Calculated properties

Calculations on rearranged bare C54-TiSi2(001) carrying 7.7 adsorbed F per nm² (surface area of 1.57 nm² per cell) with r2SCAN+rVV10 (remark: a rebuilt layer, which a real surface needn't reach) yield an electronic work function of 4.93 eV and a change in surface work function compared with the surface before modification of 0.43 eV.
With rev-vdW-DF2, we obtain for the reaction Cu(CH3N(CH3)CH2C(CH3)O)(dmap)* → Cu(dmap)* + CH3N(CH3)CH2C(CH3)O* on Al/Cu-terminated η2-CuAl(001) (axes b < c < a) (dmap: 1-dimethylamino-2-propoxide) (remark: this method puts whole depositions too far uphill) a reaction energy with each species adsorbed separately of -1.11 eV.
Calculations on the Ti(CH3)Cl3 + SiH2Cl2 → TiHCl3 + SiHCl2CH3 TS (ligand exchange, gas phase) (singlet pathway) with ωB97X-D3(BJ) yield an imaginary-mode wavenumber (magnitude) of 133 cm-1, an internuclear distance R(Ti–Si) of the additional bond between the two reactant fragments of 2.62 Å, a Ti-Si Mayer bond order (extra bond between the reactants) of 0.42, an internuclear distance R(Ti–Cl) of the additional bond between the two reactant fragments of 2.68 Å, a Ti-Cl Mayer bond order (extra bond between the reactants) of 0.34 and a Σq_Hirshfeld (atoms of reactant 1) of -0.07 e.
Calculations on a (001)-cut slab of alpha-PbO2-type GeO2 (Pbcn) with 6 cationic layers and vacuum on both sides (indices defined for lattice constants 4.3, 5.3, 4.8 Å, nothing adsorbed) with r2SCAN+rVV10 (remark: this method missed its lab check) yield a (d_1,2 − d_bulk)/d_bulk for cation planes numbered from the surface (mean over both sides of the slab) of 0.6 %, a (d_2,3 − d_bulk)/d_bulk for cation planes numbered from the surface (mean over both sides of the slab) of 0.6 % and a (d_3,4 − d_bulk)/d_bulk for cation planes numbered from the surface (mean over both sides of the slab) of -0.1 %.
With r2SCAN+rVV10, we obtain for the band of the bend of CH bonded to two C and Ru (mixed with the C-C stretch of CH bonded to two C and Ru; the highest in wavenumber of 6 such; 2 modes per cell) at the reacting site before the step C5H5* → C5H4* + H* (earlier: Cp is adsorbed alone) on pristine Ru(0001) slab (in-plane cell area of 1.0 nm²) a weight of the assigned motion in the band of 51 %.
With rev-vdW-DF2, we obtain for the reaction NH* → H* + N* on Al/Co-terminated CoAl(110) precovered with 6.6 Al(CH3) per nm² (0.91 nm² cell) (remark: the barrier may be too high, as the path starts above the reactants' lowest state; the layer rearranges into a higher form than its reference, and a lower one may exist) a transition-state N–H bond length for the bond being broken of 1.46 Å, a magnitude of the imaginary frequency at the transition state in the rigid-slab approximation of 1249 cm-1, a net Bader charge on the adsorbate in the activated complex of -1.51 e and a ΔZPE‡ (forward) of -0.19 eV.
Calculations on a palladium atom occupying a gallium lattice site (PdGa) in CuAu-I ordered In0.5Ga0.5As (ordered alloy, lowest-energy configuration for each charge state) with r2SCAN meta-GGA (remark: the spin is unsure; not checked against measurements) yield a relaxation volume for q = +1, E_F at the VBM of -1.4 Å^3, a V_rel (q = +1, E_F = CBM) of 14.0 Å^3, a slope of defect formation energy vs. (001) biaxial tensile strain, charge state +1, Fermi level at VBM of -86 meV/%, a lower limit over orientations of the formation energy vs. tensile strain slope, [100] uniaxial stress in the tetragonal setting, charge +1, Fermi energy at the valence band edge of -109 meV/% and a formation energy change per unit tensile strain under uniaxial stress along [100] (tetragonal axes), highest value over orientations, q = +1, E_F at the valence band maximum of 24 meV/%.
Calculations on an intermediate local minimum on the PES of the gas-phase insertion RuCl2(CO)3 + SiF2 → Ru(SiClF2)Cl(CO)3 (2S+1 = 1, both reactant-side and product-side bonds present) with ωB97X-D3(BJ) yield an entropy relative to the separated reactants at 298 K and 1 bar of -176.6 J/(mol K) and a Σq_Hirshfeld (atoms of reactant 1) of -0.01 e.